First-principles data

r2SCAN gives the basal Shockley partial with an angle of 30° between its Burgers vector and line direction in gallium nitride (space group #186) (Burgers vector 1/3⟨1-100⟩, line along ⟨11-20⟩, glide plane (0001), core structure: Ga core: glide set, with its core atoms paired along the line; N core: glide set, unreconstructed, dipole array with cores 15 Å apart) (remark: the same calculation in HSE06 missed its lab check; the cell has little or no gap, so it may not be converged; bands overlap or are partly filled) a highest occupied electronic state of the two cores, referenced to the bulk valence band edge (bulk E$_g$ = 2.37 eV) of 1.10 eV and a lowest unoccupied state above the bulk valence band maximum, over both dislocation cores, for a bulk band gap of 2.37 eV of 1.09 eV.
HSE06 on r²SCAN geometries predicts that the screw-oriented perfect dislocation in carbon (space group #227) (Burgers vector 1/2⟨110⟩, line along ⟨110⟩, core structure: glide set, reconstructed with a double period, dipole array with cores 12 Å apart) (remark: this method missed its lab check) has a highest occupied level relative to the bulk VBM (bulk band gap 5.29 eV) of 0.09 eV and a lowest unoccupied level relative to the bulk VBM (bulk band gap 5.29 eV) of 4.53 eV.
dielectric-dependent r²SCAN hybrid on r²SCAN geometries gives the Lomer edge dislocation in Si (space group Fd-3m) (Burgers vector 1/2⟨110⟩, line along ⟨110⟩, glide plane (001), core structure: 5/7 ring, dipole array with cores 19 Å apart) (remark: the same calculation in HSE06 missed its lab check; the crystal between the cell's cores is strongly sheared) a highest occupied level relative to the bulk VBM (bulk band gap 1.14 eV) of 0.23 eV and a lowest unoccupied level relative to the bulk VBM (bulk band gap 1.14 eV) of 0.91 eV.
LAK on r²SCAN geometries gives the 60° perfect dislocation in indium arsenide (space group #216) (Burgers vector 1/2⟨110⟩, line along ⟨110⟩, glide plane (111), core structure: glide set, with a 5/7 ring and a single period, dipole array with cores 21 Å apart) (remark: the same calculation in HSE06 missed its lab check; the cell has little or no gap, so it may not be converged) a highest occupied electronic state of the two cores, referenced to the bulk valence band edge (bulk E$_g$ = 0.26 eV) of 0.18 eV and a lowest unoccupied state above the bulk valence band maximum, over both dislocation cores, for a bulk band gap of 0.26 eV of 0.32 eV.
dielectric-dependent r²SCAN hybrid on r²SCAN geometries gives the screw-oriented perfect dislocation in gallium antimonide (space group #216) (Burgers vector 1/2⟨110⟩, line along ⟨110⟩, core structure: shuffle set, in the middle of a six-membered ring, dipole array with cores 21 Å apart) (remark: the same calculation in HSE06 missed its lab check) a highest occupied level relative to the bulk VBM (bulk band gap 0.7 eV) of 0.13 eV and a lowest unoccupied level relative to the bulk VBM (bulk band gap 0.7 eV) of 0.48 eV.
r2SCAN gives the 60° perfect dislocation in aluminum phosphide (space group #216) (Burgers vector 1/2⟨110⟩, line along ⟨110⟩, glide plane (111), core structure: glide set, with a 5/7 ring and a single period, dipole array with cores 19 Å apart) (remark: the same calculation in HSE06 missed its lab check) a highest occupied electronic state of the two cores, referenced to the bulk valence band edge (bulk E$_g$ = 1.92 eV) of 0.66 eV and a lowest unoccupied state above the bulk valence band maximum, over both dislocation cores, for a bulk band gap of 1.92 eV of 1.48 eV.
dielectric-dependent r²SCAN hybrid on r²SCAN geometries gives the 60° perfect dislocation in gallium arsenide (space group #216) (Burgers vector 1/2⟨110⟩, line along ⟨110⟩, glide plane (111), core structure: Ga core: glide set, with a 5/7 ring and a single period; As core: glide set, with a 5/7 ring and its core atoms paired along the line, dipole array with cores 20 Å apart) (remark: the same calculation in HSE06 missed its lab check) a highest occupied electronic state of the two cores, referenced to the bulk valence band edge (bulk E$_g$ = 1.37 eV) of 0.34 eV and a lowest unoccupied state above the bulk valence band maximum, over both dislocation cores, for a bulk band gap of 1.37 eV of 1.06 eV.
r2SCAN predicts that the threading screw dislocation (TSD) in zinc oxide (space group #186) (Burgers vector b = [0001], ξ ∥ [0001], most stable core structure found, periodic dipole array, core–core distance 19 Å) (remark: the same calculation in HSE06 missed its lab check; the double 6 ring is named only for its starting structure) has a highest occupied level relative to the bulk VBM (bulk band gap 1.26 eV) of 0.10 eV and a lowest unoccupied level relative to the bulk VBM (bulk band gap 1.26 eV) of 1.17 eV.
LAK on r²SCAN geometries gives the threading dislocation of pure edge character (Burgers vector a) in indium nitride (space group #186) (Burgers vector 1/3⟨11-20⟩, line along [0001], glide plane (1-100), core structure: 5/7 ring, dipole array with cores 19 Å apart) (remark: the same calculation in HSE06 missed its lab check; the cell has little or no gap, so it may not be converged; bands overlap or are partly filled) a highest occupied level relative to the bulk VBM (bulk band gap 0.23 eV) of 0.81 eV and a lowest unoccupied level relative to the bulk VBM (bulk band gap 0.23 eV) of 0.88 eV.
HSE06 on r²SCAN geometries gives the 30° Shockley partial dislocation in zinc sulfide (space group #216) (Burgers vector 1/6⟨112⟩, line along ⟨110⟩, glide plane (111), core structure: glide set, unreconstructed, dipole array with cores 18 Å apart) (remark: this method missed its lab check) a highest occupied electronic state of the two cores, referenced to the bulk valence band edge (bulk E$_g$ = 3.38 eV) of 1.05 eV and a lowest unoccupied state above the bulk valence band maximum, over both dislocation cores, for a bulk band gap of 3.38 eV of 3.14 eV.
dielectric-dependent r²SCAN hybrid on r²SCAN geometries predicts that the 30° Shockley partial dislocation in aluminum antimonide (space group #216) (Burgers vector 1/6⟨112⟩, line along ⟨110⟩, glide plane (111), core structure: glide set, with its core atoms paired along the line, dipole array with cores 21 Å apart) (remark: the same calculation in HSE06 missed its lab check) has a highest occupied electronic state of the two cores, referenced to the bulk valence band edge (bulk E$_g$ = 1.92 eV) of 0.14 eV and a lowest unoccupied state above the bulk valence band maximum, over both dislocation cores, for a bulk band gap of 1.92 eV of 1.39 eV.
r2SCAN gives the Lomer dislocation in zinc selenide (space group #216) (b = 1/2⟨110⟩, line direction ⟨110⟩, slip plane (001), lowest-energy core found, periodic dislocation dipole, core separation 19 Å) (remark: the same calculation in HSE06 missed its lab check; the crystal between the cell's cores is strongly sheared) a highest occupied electronic state of the two cores, referenced to the bulk valence band edge (bulk E$_g$ = 1.88 eV) of 0.99 eV and a lowest unoccupied state above the bulk valence band maximum, over both dislocation cores, for a bulk band gap of 1.88 eV of 1.38 eV.
r2SCAN gives the basal 90° Shockley partial in AlN (space group P63mc) (Burgers vector 1/3⟨1-100⟩, line along ⟨11-20⟩, glide plane (0001), lowest core structure found, dipole array with cores 14 Å apart) (remark: the same calculation in HSE06 missed its lab check) a highest occupied electronic state of the two cores, referenced to the bulk valence band edge (bulk E$_g$ = 4.91 eV) of 1.32 eV and a lowest unoccupied state above the bulk valence band maximum, over both dislocation cores, for a bulk band gap of 4.91 eV of 2.45 eV.
HSE06 on r²SCAN geometries predicts that the 90° Shockley partial dislocation in boron phosphide (space group #216) (Burgers vector 1/6⟨112⟩, line along ⟨110⟩, glide plane (111), core structure: glide set, with the double-period reconstruction, dipole array with cores 16 Å apart) (remark: this method missed its lab check) has a highest occupied electronic state of the two cores, referenced to the bulk valence band edge (bulk E$_g$ = 1.96 eV) of 0.22 eV and a lowest unoccupied state above the bulk valence band maximum, over both dislocation cores, for a bulk band gap of 1.96 eV of 1.48 eV.
dielectric-dependent r²SCAN hybrid on r²SCAN geometries gives the 90° Shockley partial dislocation in boron nitride (space group #216) (b = 1/6⟨112⟩, line direction ⟨110⟩, slip plane (111), lowest-energy core found, periodic dislocation dipole, core separation 12 Å) (remark: the same calculation in HSE06 missed its lab check) a highest occupied electronic state of the two cores, referenced to the bulk valence band edge (bulk E$_g$ = 6.68 eV) of 1.87 eV and a lowest unoccupied state above the bulk valence band maximum, over both dislocation cores, for a bulk band gap of 6.68 eV of 4.13 eV.
HSE06 on r²SCAN geometries gives the Frank partial bounding an extrinsic stacking fault in cadmium telluride (space group #216) (Burgers vector b = 1/3⟨111⟩, dislocation line ∥ ⟨110⟩, stacking fault plane (111), most stable core found, periodic dipole array, core–core distance 24 Å) (remark: this method missed its lab check) a highest occupied electronic state of the two cores, referenced to the bulk valence band edge (bulk E$_g$ = 1.52 eV) of 0.32 eV and a lowest unoccupied state above the bulk valence band maximum, over both dislocation cores, for a bulk band gap of 1.52 eV of 1.49 eV.
r2SCAN predicts that the 30° Shockley partial in Ge (space group Fd-3m) (Burgers vector 1/6⟨112⟩, line along ⟨110⟩, glide plane (111), core structure: glide set, with its core atoms paired along the line, dipole array with cores 19 Å apart) (remark: the same calculation in HSE06 missed its lab check) has a highest occupied level relative to the bulk VBM (bulk band gap 0.34 eV) of 0.09 eV and a lowest unoccupied level relative to the bulk VBM (bulk band gap 0.34 eV) of 0.22 eV.
HSE06 on r²SCAN geometries predicts that the 90° Shockley partial dislocation in indium phosphide (space group #216) (Burgers vector 1/6⟨112⟩, line along ⟨110⟩, glide plane (111), core structure: glide set, with the double-period reconstruction, dipole array with cores 20 Å apart) (remark: this method missed its lab check) has a highest occupied electronic state of the two cores, referenced to the bulk valence band edge (bulk E$_g$ = 1.36 eV) of 0.51 eV and a lowest unoccupied state above the bulk valence band maximum, over both dislocation cores, for a bulk band gap of 1.36 eV of 1.35 eV.
r2SCAN predicts that the vacancy-type Frank partial dislocation in gallium phosphide (space group #216) (Burgers vector 1/3⟨111⟩, line along ⟨110⟩, fault plane (111), core structure: 5/7 ring, with every atom fourfold, dipole array with cores 16 Å apart) (remark: the same calculation in HSE06 missed its lab check; the cell has little or no gap, so it may not be converged; bands overlap or are partly filled) has a highest occupied electronic state of the two cores, referenced to the bulk valence band edge (bulk E$_g$ = 1.85 eV) of 0.77 eV and a lowest unoccupied state above the bulk valence band maximum, over both dislocation cores, for a bulk band gap of 1.85 eV of 0.76 eV.
dielectric-dependent r²SCAN hybrid on r²SCAN geometries gives the 30° Shockley partial dislocation in boron arsenide (space group #216) (Burgers vector 1/6⟨112⟩, line along ⟨110⟩, glide plane (111), core structure: glide set, with its core atoms paired along the line, dipole array with cores 16 Å apart) (remark: the same calculation in HSE06 missed its lab check) a highest occupied electronic state of the two cores, referenced to the bulk valence band edge (bulk E$_g$ = 1.9 eV) of 0.12 eV and a lowest unoccupied state above the bulk valence band maximum, over both dislocation cores, for a bulk band gap of 1.9 eV of 1.16 eV.
dielectric-dependent r²SCAN hybrid on r²SCAN geometries predicts that the vacancy-type Frank partial dislocation in silicon carbide (space group #186) (4H, Burgers vector b = 1/4[0001], dislocation line ∥ ⟨11-20⟩, (0001) fault plane, most stable core found, periodic dipole array, core–core distance 16 Å) (remark: the same calculation in HSE06 missed its lab check) has a highest occupied electronic state of the two cores, referenced to the bulk valence band edge (bulk E$_g$ = 3.51 eV) of 0.59 eV and a lowest unoccupied state above the bulk valence band maximum, over both dislocation cores, for a bulk band gap of 3.51 eV of 2.59 eV.
dielectric-dependent r²SCAN hybrid on r²SCAN geometries predicts that the screw-oriented perfect dislocation in zinc telluride (space group #216) (Burgers vector 1/2⟨110⟩, line along ⟨110⟩, core structure: shuffle set, in the middle of a six-membered ring, dipole array with cores 21 Å apart) (remark: the same calculation in HSE06 missed its lab check) has a highest occupied level relative to the bulk VBM (bulk band gap 2.5 eV) of 0.15 eV and a lowest unoccupied level relative to the bulk VBM (bulk band gap 2.5 eV) of 2.30 eV.